- TiIrF5 (space group P4/nmm): r²SCAN+U (remark: the magnetic order is undecided) net moment 0.08 μB/atom
- MoFe2Ga4 (space group I4/mmm): r²SCAN net moment 0.77 μB/atom
- Ga5BiP4 (space group I-4): r²SCAN+rVV10 net moment 0.00 μB/atom
- BaLaV2O6 (space group I-4m2): r²SCAN+U net moment 0.00 μB/atom
- SrLa2ZnO5 (space group C2/m): r²SCAN net moment 0.00 μB/atom
- NiAl2ZrN4 (space group R3m): r²SCAN (remark: the magnetic order is undecided) net moment 0.25 μB/atom
- Ni3MoO6 (space group P2_1/c): r²SCAN+U net moment 0.00 μB/atom
- Bi2CrMoO6 (space group R3): r²SCAN net moment 0.00 μB/atom
- Cd3Pt(OH)6F2 (space group C2/m): r²SCAN+rVV10 net moment 0.00 μB/atom
- ScIn5O4 (space group P-3m1): r²SCAN net moment 0.00 μB/atom
- LaBiSnO6 (space group P2/c): r²SCAN+rVV10 net moment 0.00 μB/atom
- KLi3Ti2F12 (space group R-3): r²SCAN net moment 0.00 μB/atom
- Th4Pt4CdBi (space group P4/m): r²SCAN net moment 0.00 μB/atom
- MnSb2Se5 (space group R-3m): r²SCAN+rVV10 net moment 0.38 μB/atom
- Ti2Mo3Mn6In (space group Immm): r²SCAN net moment 0.96 μB/atom
- MnRu2O6 (space group P-31m): r²SCAN+U net moment 0.11 μB/atom
- CuCdO2 (space group C2/m): r²SCANh net moment 0.00 μB/atom
- Ca5ZnO6 (space group C2/m): r²SCAN net moment 0.00 μB/atom
- SrNbVO6 (space group P2_12_12): r²SCAN net moment 0.00 μB/atom
- sulvanite-type Cu3TaSe4 (space group P-43m): r²SCAN+rVV10 net moment 0.00 μB/atom
- GaNbWS5 (space group P3): r²SCAN+rVV10 net moment 0.00 μB/atom
- Ti2OSe2 (space group I4/mmm): HSE06+D3 (remark: the magnetic order is undecided) net moment 0.00 μB/atom
- Cs4AgI3 (space group Im-3m): r²SCAN net moment 0.00 μB/atom
- CoIr (space group P63/mmc): r²SCAN net moment 1.33 μB/atom
- IrZn2Sb (space group P2_1/c): r²SCAN+rVV10 net moment 0.00 μB/atom
- AuSnF3 (space group P3): r²SCAN+rVV10 net moment 0.00 μB/atom
- Cd2BeO3 (space group P-42_1m): r²SCAN net moment 0.00 μB/atom
- NaLa2Nb6W3Te3O36 (space group P-3m1): GGA-PBEsol net moment 0.00 μB/atom
- HgGa6GeAs8 (space group F-43m): r²SCAN net moment 0.00 μB/atom
- AgIrS2 (space group P21/m): r²SCAN net moment 0.00 μB/atom
- RhZn3As3 (space group P2_1/m): r²SCAN+rVV10 (remark: the magnetic order is undecided) net moment 0.00 μB/atom
- HfCrSn2 (space group Pmmm): r²SCAN net moment 0.00 μB/atom